First-principles data

crystal	space group	system	theory	remark	result
amorphous In-Ga-Zn oxide (In:Ga:Zn = 2:3:1)	-	O atom (bonded to 1 In and 2 Ga at 1.84 to 2.29 Å), defect-free, quenched sample 7	LAK on r2SCAN geometries	such values missed their lab check; a learned potential made the glass	oxygen-17 quadrupolar coupling C_Q 5.22 MHz
rocksalt PbSe	-	Bi_Pb	HSE	-	Bi–Se nearest-neighbour bond length for charge +1 2.93 angstrom; displacement of Bi from the lattice site in charge state +1 0.01 angstrom
HBr/α-Al2O3(1-102) adsorption system, bare surface	-	undissociated, 0.82 molecules/nm²	r2SCAN+rVV10	at best metastable, as a reacted form is lower in r2SCAN+rVV10	surface preparation energy (distortion to the adsorption geometry) 0.06 eV; adsorbate preparation energy 0.00 eV; adsorbate-surface interaction energy E_int at the adsorbed geometry -0.65 eV; Ec^nl contribution to E_ads -0.17 eV; change in zero-point vibrational energy on adsorption 0.05 eV; largest harmonic wavenumber of the adsorbed species 2553 1/cm
reaction Ru(Me-amd)2(CO)2* → Ru(Me-amd)(CO)2* + Me-amd* on Ru(0001) precovered with 5.7 NH per nm²	-	1.59 nm² cell, Me-amd: N,N'-dimethylacetamidinate	RPBE//rev-vdW-DF2	-	apparent activation energy relative to the gas-phase reactant 1.51 eV
the aqueous cleavage of the Sn-O bond of SnF3-OSi(OH)3 (a cluster model of a silicate of Sn) by acid hydrolysis with H3O⁺	-	3 further explicit waters, etchant at 1 mol/L, hydrolysis	ωB97M-V/C-PCM//B3LYP-D4	this method missed its lab check; the metal has fewer neighbors than in many solids, so may react far more easily than its film; the metal may hold too few waters; ωB97M-V's barriers on metals are below measured ones; forms with a further bridge, which can be much lower, were left out	Gibbs energy of activation at 25 °C taken as the largest increase from the reactants or any preceding minimum 41.6 kJ/mol; lg(k/s⁻¹) per bond from Eyring theory at 25 °C and c(etchant) = 1 mol/L 5.5
CuAu-I ordered In0.5Ga0.5As	P-4m2	Os_Ga, In and Ga in alternate (001) planes (the real alloy is mostly random), charge +1, atom: Ga with 4 As at 2.47 to 2.54 Å, 4.1 Å from the defect	r2SCAN ΔSCF	such values missed their lab check, which had only other elements; one k-point can split like atoms by about 0.3 eV	Ga 2p core-level shift relative to the perfect crystal 0.12 eV; initial-state component of the gallium 2p XPS chemical shift, referenced to the defect-free host 0.17 eV; ΔEB(Ga 2p) due to final-state effects (vs. the pristine host) -0.05 eV
Si-I	-	Te_Si-Te_Si pair, charge +1, spin 1/2, about C3v symmetry, nucleus: Si with 4 Si at 2.35 to 2.36 Å, 5.73 Å from the atom with the most spin, mean of 6 alike	PBEsol on HSE06 geometries	probably depends on the cell's size	Voronoi spin population of the atom 0.005 electrons
hydroxylated α-cristobalite SiO2(101) (single silanols, 4.9 OH/nm²)	-	band of the Si-O stretch of OH bonded to Hf and Si (one mode per cell) at the reacting site after the step Si-O-H* + HfCl4 → Si-O-HfCl3* + HCl (earlier: SiCl4 binds at O-H and loses Cl as HCl, then H2O replaces the grafted group's Cl with OH, releasing HCl (three times)), supercell cross-section 1.6 nm²	rev-vdW-DF2	such values missed their lab check in r2SCAN+rVV10; the product may have lower forms	vibrational frequency in the harmonic approximation 807 1/cm